Simulation summary

Sr2HfTiO6 [I4/m] by r²SCAN (remark: doubtful) -> hole mass (harmonic mean over directions) 1.749 m_e
Se5S3 [P1] by r²SCAN+D3(BJ) (remark: doubtful) -> hole mass (harmonic mean over directions) 0.376 m_e